Computed values

crystal; symmetry; system; method; remark; result; measured
LaSc3Al4O12; #229; -; DFT (r2SCAN); -; "calculated density 4.876 g cm⁻³; ⟨dNN⟩ 1.975 angstrom; a 7.311 angstrom; average distance from La to its 12 nearest neighbors 2.627 angstrom; average distance from Sc to its 12 nearest neighbors 2.571 angstrom"; -
spinel magnesium orthosilicate; -; Mo substituting for Si (Mo_Si), substituted fraction x = 1/8; DFT (r2SCAN); -; "computed largest gap near EF 3.015 eV; computed HOMO-LUMO energy gap ΔEHL 2.254 eV"; undoped Mg2SiO4 (forsterite, Pnma): band gap 8.4 eV (single crystal)
WNi3; #194; -; r²SCAN+rVV10; -; DOS within ~0.2 eV of EF 0.914 states/eV per atom; -
Mg2IrInO6; #146; Ru substituting for Ir (Ru_Ir), substituted fraction x = 1/4; optB88-vdW; not the ground state; computed HOMO-LUMO energy gap ΔEHL 0.000 eV; -
Al2PAs; -; film with its surfaces parallel to the (110) planes, approximately 8 Å thick; optB88-vdW; -; EA 4.42 eV; -
Li4BaBi2; #166; -; hybrid DFT (HSE06); -; computed energy band gap 0.86 eV; -
LaYbH2O4; #6; -; TPSS; -; average volume per atom 11.9 A^3/atom; -
MgYAg2; #123; -; DFT-PBEsol; -; "elastic stiffness c33 106.4 GPa; elastic stiffness c44 32.64 GPa; Poisson's ratio from the Hill-averaged bulk and shear moduli 0.330; polycrystalline P-wave velocity 3.987 km s⁻¹; polycrystalline transverse sound velocity 2.008 km s⁻¹; Debye temperature from elastic wave velocities 244.9 K"; -
BiAlTe3; P21/m; -; hybrid DFT (HSE06); -; computed energy band gap 0.65 eV; -
Au5Cu2; #15; (100) face, 12.6 Å slab; PET-OMAD-S (machine-learned potential); -; surface energy γ 1.32 J/m²; -
Hf4PtAu7Al4; #44; middle dopant pair; r²SCAN-L; -; DOS within ~0.4 eV of EF 0.292 states/eV per atom; -
Ni6Co3Cu2Al; Immm; -; DFT-PBEsol; -; enthalpy of formation -0.07 eV/atom; -
NbVCu2Ge4; #99; neutral H interstitial defect (H_i), 32 atoms per supercell; DFT (LDA); -; DOS within ~0.4 eV of EF 0.360 states/eV per atom; -
LaRuIn4; -; (001) film, about 15 Å thick (on the ordered crystal's own axes), with Sn for the outermost In; hybrid DFT (HSE06); -; work function φ 3.32 eV; -
wolframite-type gallium tantalate; -; H substituting for O (H_O) (next to 2 Ga and 1 Ta), substituted fraction x = 1/16; MACE-MPA-0 (machine-learned potential); -; ΔE_sub 4.15 eV; -
MgVI4; -; 2D slab; DFT (r2SCAN); -; EA 3.18 eV; -
Ge2BiGaTe5; #160; Al substituting for Ge (Al_Ge) (site 1 of 2), Al doping level: 25%; rVV10; -; DOS within ~0.4 eV of EF 0.398 states/eV per atom; -
LaNb2O6; #12; (110) face, 14.7 Å slab; DFT (r2SCAN); -; EA 2.97 eV; -
Ca3Pd2Au; -; film with its surfaces parallel to the (110) planes, thickness of about 7 Å, with substitution of the outermost Au by Ag; hybrid DFT (HSE06); -; work function φ 3.12 eV; -
TaW2Mo; #216; (110) face, 4.5 Å slab; HISS+SOC; -; computed energy band gap 0.00 eV; -
BaSrPd2Ga2; #164; -; DFT (LDA); -; DOS within ~0.4 eV of EF 0.717 states/eV per atom; -
Ni7Al3; #12; -; HSE12s; -; DOS within ~0.4 eV of EF 0.412 states/eV per atom; -
Na2CdGeSe4; I-4; Sb substituting for Ge, 1 in 4; DFT (r2SCAN); -; ΔE_sub 1.22 eV; -
Au2CuSn3; #149; neutral Cu monovacancy (V_Cu), vs. pure elements, 36 atoms/cell; hybrid DFT (HSE06); doubtful: it includes the strain energy of another functional's geometry; formation enthalpy 0.38 eV; -
In2PAs; R3m; Si substituting for P (site 1 of 4), 1 in 12; DFT-PBEsol; doubtful: it relaxed to a cell whose proportions differ from the given one's by over 8%; ΔE_sub 1.50 eV; -
KSr2RuO5; #71; (100) face, 7.7 Å slab; DFT (r2SCAN); not the ground state; "⟨dNN⟩ 2.127 angstrom; height difference between the highest and lowest nuclei in the film 6.288 angstrom; minimum interatomic distance 1.856 angstrom"; -
PtIn5; I4/mcm; (110) surface, 7.0 Å film; vdW-DF-C09; -; work function φ 3.93 eV; -
SnBiSbTe4; -; 2D slab; DFT-PBEsol; -; ionization potential 4.96 eV; -
PtSnSe; Pca21; -; DFT-PBEsol; -; Debye temperature from elastic wave velocities 288.3 K; -
Pd2AuGa2; P4/mbm; -; BEEF-vdW; -; DOS within ~0.4 eV of EF 0.302 states/eV per atom; -
GaAl4P4As; #8; (010) face, 5.8 Å slab; DFT-PBEsol; -; ionization potential 5.55 eV; -
Hf3Zn3N; #227; -; r²SCAN+SOC; doubtful: it includes the strain energy of another functional's geometry; enthalpy of formation -0.79 eV/atom; -